Simulation summary

According to TM, Ga3AlAsSb2P [Pm, monoclinic] (remark: doubtful: the cell isn't fully relaxed) has a calculated minimum direct band gap of 0.532 eV.

According to r²SCAN+rVV10, Ba2CuO2F2 [I4/mmm] has an E_f of -2.9 eV per atom.

At the OFR2 level, AlNbO4 [F-43m, cubic] shows a volume of 24 Å³/atom.

According to PET-OMAD-S (machine-learned potential), Cd3HgS2Te2 [R3m, rhombohedral] has a B0 of 47 GPa.

At the DFT-HSE06 level, Ba2ScO3F [P4/nmm, tetragonal] (remark: without LO-TO splitting) shows a highest phonon wavenumber at q = 0 (without LO–TO splitting) of 604 1/cm.

According to WC, BaAuZn2Sn [I4mm, tetragonal] has a D(E) averaged from about 0.2 eV below to about 0.2 eV above EF of 0.405 states/eV per atom.

According to DFT-PBEsol, SnS [Fm-3m, cubic] (in the ZnS lattice) (remark: without LO-TO splitting) has a highest phonon wavenumber at q = 0 (without LO–TO splitting) of 286 1/cm.

According to SG4, Pb3SrNb2O9 [P-3m1, trigonal] (remark: without LO-TO splitting) has a highest phonon wavenumber at q = 0 (without LO–TO splitting) of 847 1/cm.